DFT results

| Compound | Space group | System | Functional | Remark | Result |
|---|---|---|---|---|---|
| silicon carbide(0001) surface | P63mc | wurtzite structure, 20.2 Å slab, relaxed in the 1×1 cell, cut between atomic planes 1.90 Å apart, with Si outermost on one side and C on the other, on the side cut with C outermost, for the Si atom 0.43 Å below the outermost atom | DFT (r2SCAN) | may depend on the slab's thickness | z − z_bulk (z along the outward surface normal) 0.04 Å; magnitude of the lateral shift from the unrelaxed bulk position 0.00 Å; partial charge from Bader analysis 2.80 e; minimum Si-C distance 1.826 Å; local magnetic moment 0.04 Bohr magnetons |
| cobalt | Fm-3m | kink in the {100}-microfaceted close-packed step (A step) on the (111) surface, unreconstructed, from the vicinal (9 7 13) surface with kinks 6.1 Å apart and terraces 8.2 Å wide, mean over the Co atoms with 10 neighbours within 2.94 Å | DFT-PBEsol | - | outward displacement from the bulk position normal to the vicinal surface 0.04 Å; mean signed deviation of bond lengths from their bulk values -0.2 %; centre of the occupied d band (εd − EF) -2.13 eV; local magnetic moment 1.68 Bohr magnetons |
| titanium | P63/mmc | close-packed ledges of alternating A and B character on the (0001) surface plane, unreconstructed, one layer high, from the vicinal (0 1 -1 11) surface with terraces 13.8 Å wide, with two sorts of step in turn, for the Ti atom with 10 neighbours within 3.41 Å | DFT-PBEsol | - | outward displacement from the bulk position normal to the vicinal surface -0.10 Å; mean signed deviation of bond lengths from their bulk values -1.5 %; centre of the occupied d band (εd − EF) -1.16 eV |
| nickel disilicide(1 0 0) surface | Fm-3m | fluorite-type structure, 16.2 Å slab, relaxed in the 1×1 cell, cut between atomic planes 1.35 Å apart, with Si outermost on one side and Ni on the other, on the side cut with Ni outermost, for the outermost Ni atom | DFT (r2SCAN) | - | z − z_bulk (z along the outward surface normal) -0.20 Å; magnitude of the lateral shift from the unrelaxed bulk position 0.00 Å; partial charge from Bader analysis -0.77 e; minimum Ni-Si distance 2.207 Å |